Crystal, Symmetry, Method, Median optical transition energy [eV]
AgSnTlS3, Cmcm, DFT (r2SCAN), 3.620